six-layer hexagonal barium ruthenate; SevenNet-l3i5 (machine-learned potential); enthalpy of formation -1.76 eV atom⁻¹
Co₈Ga (space group I4/mmm); MACE-MPA-0 (machine-learned potential); enthalpy of formation -0.04 eV atom⁻¹